DFT results

Calculations on Ba₃Sc₄O₉ (R3̄) with HSE yield a calculated bandgap of 5.09 eV.

With r²SCAN, we obtain for ZnTeO₄ (P4/m) a heat of formation of -1.18 eV atom⁻¹.

With r²SCAN, we obtain for the (0001) face of Cu₄S₃ (R3̄m) a surface formation energy of 0.29 J m-2.

With r²SCAN, we obtain for AgPt₃O₄ (Pm3̄n) a heat of formation of -0.45 eV atom⁻¹.